{"formula": "V_Si near the fully strained Si0.75Ge0.25/Si(001) heterointerface", "case": "3.4 Å into the Si from interface 1, at a site bonded to 4 Si", "xc": "TASK", "remark": "one site in one model; one charge is only metastable; the same calculation in HSE06 missed its lab check", "transition level above valence band of Si0.75Ge0.25 (+2/+1) [eV]": -0.32}
{"formula": "interstitial H near the interface of SiO2 on Si0.75Ge0.25(110) strained to Si", "case": "0.1 Å into the Si0.75Ge0.25 from interface 2, bonded to 2 Si at charge +1, bonded to 1 Si at charge -1", "xc": "TASK", "remark": "one site in one model; a metastable level in HSE06; its depth differs with its charge; the same calculation in HSE06 missed its lab check", "transition level above valence band of Si0.75Ge0.25 (+1/0) [eV]": 0.47}
{"formula": "Si dangling bond (backed by one Ge, one O and one Si) with As in place of the Si near the interface of HfO2/SiO2 on Si0.75Ge0.25(001) strained to Si", "case": "0.6 Å into the Si0.75Ge0.25 from interface 1, the upper (001) face of Si0.75Ge0.25 against SiO2", "xc": "TASK", "remark": "one site in one model; one charge is only metastable; the same calculation in HSE06 missed its lab check", "transition level above valence band of Si0.75Ge0.25 (-1/-2) [eV]": 0.85}